First-principles data

Compound; Symmetry; Method; Remark; Formation energy from the elements [eV per atom]
Ba8AuN2; C2/m, No. 12; AM05; doubtful: it includes the strain energy of another functional's geometry; -0.29